Computed values

Within PBEsol ΔSCF on r2SCAN+rVV10 geometries, a Ti atom (bonded to 4 Cl, and to 2 O of the surface) of intact adsorbed TiCl4 on hydroxylated monoclinic ZrO2 (-111) facet with 4.5 μ-OH groups per nm² (areal coverage of 0.75 per square nanometer) (remark: not checked against measurements; a bond of the surface opens; less sure, as electrons probably drifted into a level that the hole pulls down; less sure for a transition metal in a compound) is found to have a core-level Ti 2p3/2 binding-energy shift (relative to Ti bonded to 4 Cl in gaseous TiCl4) of -2.22 eV.
A surface Ti atom (bonded to 5 N, and to Si of the adsorbate; 0.1 Å below the adsorbate-free surface's top heavy atom) beside reacted SiMeCl3 (split into CH3Cl2Si (on Ti) and Cl (on Ti)) on clean (100)-oriented TiN surface (areal coverage of 0.86 per square nanometer) was studied in r2SCAN ΔSCF on r2SCAN+rVV10 geometries (remark: its lab check passed, but had no case like this; other products may be lower), where its core-level Ti 2p3/2 binding-energy shift (relative to the substrate's own line) equals 0.05 eV, its initial-state part of the Ti 2p3/2 shift (relative to the substrate's own line) equals 0.02 eV and its final-state (screening) part of the Ti 2p3/2 shift (relative to the substrate's own line) equals 0.03 eV.
A surface Ti atom (bonded to 4 O and F, and to I of the adsorbate; 1.7 Å below the adsorbate-free surface's top heavy atom) beside reacted SiH2I2 (split into FH2ISi (with F from the slab, with no bond to the surface) and I (on Ti)) on fluorinated anatase TiO2(101), with 5.2 terminal F and 5.2 bridging F per nm² (coverage 0.86 per nm²) was studied in PBEsol ΔSCF on r2SCAN+rVV10 geometries (remark: its lab check passed, but had no case like this; other products may be lower; less sure, as electrons probably drifted into a level that the hole pulls down; less sure for a transition metal in a compound), where its core-level Ti 2p3/2 binding-energy shift (relative to the substrate's own line) equals -0.20 eV.
A Ti atom (bonded to 4 Br, and to O of the surface) of intact adsorbed TiBr4 on OH- and H-passivated Si(100)-2×1 (one of each per dimer, OH lining one side of the row and H the other) (areal coverage of 0.85 per square nanometer) was studied in r2SCAN ΔSCF on r2SCAN+rVV10 geometries (remark: not checked against measurements; the surface is metastable, as it has a lower form; less sure, as electrons probably drifted into a level that the hole pulls down; less sure for a transition metal in a compound), where its core-level Ti 2p3/2 binding-energy shift (relative to Ti bonded to 4 Br in gaseous TiBr4) equals -2.80 eV and its final-state (screening) part of the Ti 2p3/2 shift (relative to Ti bonded to 4 Br in gaseous TiBr4) equals -2.43 eV.
Within PBEsol ΔSCF on r2SCAN+rVV10 geometries, a surface Ti atom (bonded to 8 Si, and to I of the adsorbate; level with the adsorbate-free surface's top heavy atom; one of 4 alike) beside reacted SiI4 (split into Si (on Si and Ti) and 4 × I (on Ti)) on pristine (001) facet of C54-type TiSi2 (areal coverage of 0.64 per square nanometer) (remark: its lab check passed, but had no case like this; the thin slab distorts; the surface is metastable, as it has a lower form; other products may be lower) is found to have a core-level Ti 2p3/2 binding-energy shift (relative to the substrate's own line) of 0.63 eV.
A Ti atom (in C6H18N3Ti; bonded to 3 N, and to 2 O of the surface) of the adsorbed product of the step Ti(NMe2)4 → Ti(NMe2)3* + NMe2* on W(110), with half a layer of O in threefold hollows (2×1) (coverage 0.88 per nm²) was studied in r2SCAN ΔSCF on r2SCAN+rVV10 geometries (remark: not checked against measurements; the product may have lower forms; less sure for a transition metal in a compound), where its core-level Ti 2p3/2 binding-energy shift (relative to Ti bonded to 4 N in gaseous Ti(NMe2)4, after adding the adsorbate-free surface's work function) equals -0.16 eV, its initial-state part of the Ti 2p3/2 shift (relative to Ti bonded to 4 N in gaseous Ti(NMe2)4, after adding the adsorbate-free surface's work function) equals 2.46 eV and its final-state (screening) part of the Ti 2p3/2 shift (relative to Ti bonded to 4 N in gaseous Ti(NMe2)4, after adding the adsorbate-free surface's work function) equals -2.62 eV.
A Ti atom (bonded to 4 N, and to N of the surface) of intact adsorbed Ti(NMe2)4 on bare β-Si3N4(0001) (coverage 0.67 per nm²) was studied in r2SCAN ΔSCF on r2SCAN+rVV10 geometries (remark: not checked against measurements; the surface is metastable, as it has a lower form; at best metastable, as a reacted form is lower; less sure, as electrons probably drifted into a level that the hole pulls down; less sure for a transition metal in a compound), where its core-level Ti 2p3/2 binding-energy shift (relative to Ti bonded to 4 N in gaseous Ti(NMe2)4) equals 2.04 eV and its final-state (screening) part of the Ti 2p3/2 shift (relative to Ti bonded to 4 N in gaseous Ti(NMe2)4) equals -1.93 eV.
Within r2SCAN ΔSCF on r2SCAN+rVV10 geometries, a Ti atom (in C4H13N2OTi; bonded to O and 2 N, and to 2 O of the surface) of the adsorbed product of the step O-Ti(NMe2)3* + H2O → O-Ti(NMe2)2(OH)* + HNMe2 (earlier: Ti(NMe2)4 binds at O-H and loses NMe2 as HNMe2) on amorphous Ta2O5 with a surface OH density of 4.7 nm⁻² (areal coverage of 0.79 per square nanometer) (remark: not checked against measurements; one small patch, and a learned potential made the glass; the surface is metastable, as it has a lower form; the product may have lower forms; less sure for a transition metal in a compound) is found to have a core-level Ti 2p3/2 binding-energy shift (relative to Ti bonded to 4 N in gaseous Ti(NMe2)4) of 1.01 eV, an initial-state part of the Ti 2p3/2 shift (relative to Ti bonded to 4 N in gaseous Ti(NMe2)4) of 1.66 eV and a final-state (screening) part of the Ti 2p3/2 shift (relative to Ti bonded to 4 N in gaseous Ti(NMe2)4) of -0.65 eV.
A Ti atom (in C6H18N3Ti; bonded to 3 N, and to 3 O of the surface) of the adsorbed product of the step O-H* + Ti(NMe2)4 → O-Ti(NMe2)3* + HNMe2 on hydroxylated β-Ga2O3(010), with 5.8 terminal OH and 5.8 bridging OH per nm² (coverage 0.73 per nm²) was studied in PBEsol ΔSCF on r2SCAN+rVV10 geometries (remark: not checked against measurements; the product may have lower forms; less sure for a transition metal in a compound), where its core-level Ti 2p3/2 binding-energy shift (relative to Ti bonded to 4 N in gaseous Ti(NMe2)4) equals 0.95 eV.
Within r2SCAN ΔSCF on r2SCAN+rVV10 geometries, a Ti atom (bonded to 4 Br, and to Co and 3 Si of the surface) of intact adsorbed TiBr4 on Si-terminated bare CoSi2(111) surface (outermost trilayer Si-Co-Si) (areal coverage of 0.91 per square nanometer) (remark: not checked against measurements; partly dissociated, with a bond stretched by over 18%; at best metastable, as a reacted form is lower; less sure for a transition metal in a compound) is found to have a core-level Ti 2p3/2 binding-energy shift (relative to Ti bonded to 4 Br in gaseous TiBr4, after adding the adsorbate-free surface's work function) of -3.77 eV, an initial-state part of the Ti 2p3/2 shift (relative to Ti bonded to 4 Br in gaseous TiBr4, after adding the adsorbate-free surface's work function) of -0.39 eV and a final-state (screening) part of the Ti 2p3/2 shift (relative to Ti bonded to 4 Br in gaseous TiBr4, after adding the adsorbate-free surface's work function) of -3.38 eV.